Simulation summary

Compound & Case & Theory & Remark & log10 of the rate per molecule in s⁻¹ at a co-reactant partial pressure of 100 Pa and 200 °C & log10 of the rate per molecule in s⁻¹ at a co-reactant partial pressure of 100 Pa and 300 °C & log10 of the rate per molecule in s⁻¹ at a co-reactant partial pressure of 100 Pa and 400 °C \\
\hline
gas-phase reaction Sn(OtBu)4 + HF → SnF(OtBu)3 + tBuOH & - & transition-state theory on r2SCAN-D4//PBE0-D3(BJ) & not checked against measurements; the saddle lies below the separated products; the reactants first form a complex; the barrier from the reactants' complex may be much higher & 6.5 & 5.9 & 5.4 \\
gas-phase reaction Ga(iPr-amd) + H2O → Ga(OH) + HiPr-amd & iPr-amd: N,N'-diisopropylacetamidinato & transition-state theory on ωB97M(2)//PBE0-D3(BJ) & not checked against measurements; the saddle lies below the separated products; the reactants first form a complex; the barrier from the reactants' complex may be much higher & 2.5 & 2.3 & 2.2 \\
gas-phase reaction IrF3 + H2 → IrHF2 + HF & - & transition-state theory on PBE0-D3(BJ) & not checked against measurements; oxidative addition wasn't searched & 3.5 & 3.6 & 3.6 \\
gas-phase reaction VI4 + H2O → VI3(OH) + HI & - & transition-state theory on ωB97M(2)//PBE0-D3(BJ) & not checked against measurements; the barrier from the reactants' complex may be much higher & -4.6 & -3.2 & -2.2 \\